Computed values

formula; space group; method; remark; mixing enthalpy with respect to R3 Li2TaNbO6 and R3 Li2BiNbO6 [meV per atom]
BiLi4Nb2O12Ta; R3; revPBE; doubtful: the cell and its end members may not have kept one structure; 3.110